First-principles data

PtAl4Si in P4/mmm, Cu substituting for Si, 1 in 4 by LAK => density of states within about 0.4 eV of the Fermi level 0.234 states/eV per atom
AuPd2Zn(110) slab in Fm-3m, 11.0 Å film by WC => density of states within about 0.2 eV of the Fermi level 0.261 states/eV per atom
Ga2SSeTe in Cm by PBEsol => transverse speed of sound in a polycrystal 1.945 km/s, elastic Debye temperature 217.8 K
CHf3N4Zr2 in I4/mmm by PBEsol (remark: doubtful) => density of states within about 0.4 eV of the Fermi level 0.260 states/eV per atom
Cu8PdSc3 in P3m1, neutral Pd antisite on the Cu site (Pd_Cu) (site 1 of 4), 36-atom cell by PBEsol => density of states within about 0.4 eV of the Fermi level 0.606 states/eV per atom
Ag2CuSbTe4 in I-42m by r2SCAN => lattice constant a 6.228 Å, lattice constant c 12.92 Å
B2C8CuN8, P incorporated on the N sublattice (P_N) (site 1 of 3) in a sheet, 1 in 8 by r2SCAN (remark: doubtful) => ionization energy 7.0 eV
PbS2Sn in P4/mmm by PBEsol => calculated band gap 0.0 eV; vs measured: PbS2Sn (Pnma): optical gap = 1.05 eV
La6RhSn2 in P-62m, (10-10) surface, 7.3 Å film by PET-OMat-S (machine-learned potential) => surface energy 0.7 J/m2
ordered In0.2Ga0.6Al0.2P in Cm by PET-OMat-S (machine-learned potential) => shear modulus (Hill average) 43.57 GPa, Young's modulus (Hill average) 109.0 GPa, Poisson's ratio (Hill average) 0.251, Vickers hardness (empirical estimate) 6.578 GPa, longitudinal speed of sound in a polycrystal 5.839 km/s, transverse speed of sound in a polycrystal 3.369 km/s
tetragonal SrHfO3 in I4/mcm, Mn substituting for Hf, 1 in 6 by r²SCAN+rVV10 (remark: doubtful: it includes the strain energy of another functional's geometry) => substitution energy 5.2 eV
FePt2Au in P4/mmm by PET-OMat-S (machine-learned potential) => elastic constant C44 57.58 GPa, Poisson's ratio (Hill average) 0.358, longitudinal speed of sound in a polycrystal 3.683 km/s, transverse speed of sound in a polycrystal 1.730 km/s, elastic Debye temperature 233.2 K
TiCuSb in I4/mmm, (001) surface, 20.1 Å film by PET-MAD-S 1.6 (machine-learned potential) => surface energy 0.9 J/m2
AlNb5 in C2/m, Sn incorporated on the Al sublattice (Sn_Al), 1 in 4 by r²SCAN+D3(BJ)+SOC => substitution energy -0.1 eV
La2SSe2 in Cmcm by PBEsol => volume 28 Å³/atom
Hf2NPtV in P4/mmm by r2SCAN => lattice constant a 4.405 Å, lattice constant c 3.845 Å